Task: estimate the ωB97M-V//r2SCAN+rVV10 result for the reaction [C6H5N]H* + Y(MeCp)3 → [C6H5N]Y(MeCp)2* + MeCpH (Y(MeCp)3 = tris(methylcyclopentadienyl)yttrium) at a full inhibitor layer of aniline (bound by aniline + OH* → C6H6N* + H2O; 4.2 per nm²), less one molecule per cell, on a-HfO₂ with an OH site density of 6.7 sites/nm² (1.19 nm² surface unit cell) (remark: not checked against measurements; one patch of a glass that a learned potential made).
Answer: reaction energy (from the separated reactants to the adsorbed products) 0.12 eV

Q: What does rev-vdW-DF2//r2SCAN+rVV10 give for the reaction O-H* + Hf(NMe2)4 → O-Hf(NMe2)3* + HNMe2 (Hf(NMe2)4 = tetrakis(dimethylamido)hafnium) at a full inhibitor layer of (dimethylamino)dimethyl(octyl)silane (bound by SiMe2(nOct)(NMe2) + H* → SiC10H23* + C2H7N; 2.8 per nm²) on a-SiO₂ with an OH site density of 4.1 sites/nm² (1.45 nm² surface unit cell) (remark: not checked against measurements; one patch of a glass that a learned potential made; the slab has a lower form)?
A: The reaction energy (from the separated reactants to the adsorbed products) is 2.09 eV.

Task: estimate the optB88-vdW//r2SCAN+rVV10 result for the reaction [C4H9S]* + AlHMe2 → Me* + [C4H9S]AlHMe (AlHMe2 = hydridodimethylaluminium) at a full inhibitor layer of butanethiol (bound by BuSH → C4H9S* + ½ H2; 5.6 per nm²), less one molecule per cell, on bare TiN(100) (1.78 nm² cell) (remark: not checked against measurements; other bonds change too; the reference layer relaxed to a lower form).
Answer: reaction energy (from the separated reactants to the separated products) 0.98 eV